Computed values

luzonite-type AlGa3As4
functional: GW (G0W0@PBE)
calculated smallest direct gap: 1.588 eV
experimental value: Ga0.75Al0.25As (alloy, F-43m): band gap = 1.81 eV (film, 300 K, direct, reflectivity)